rev-vdW-DF2 predicts that the reaction Ru(acac)3* → Ru(acac)2* + acac* on Ru(0001) precovered with 1.3 acac per nm² (1.59 nm² cell, acac: acetylacetonate) (remark: the barrier may be too high, as the path starts above the reactants' lowest state; DFT didn't follow the whole path) has a stretched Ru-O bond length in the TS geometry (bond breaking) of 2.08 Å, an imaginary frequency of the transition state (magnitude, rigid slab) of 60 cm⁻¹, a total net Bader charge of the adsorbed species in the TS geometry of -1.35 e and a ΔZPE‡ (forward) of 0.05 eV.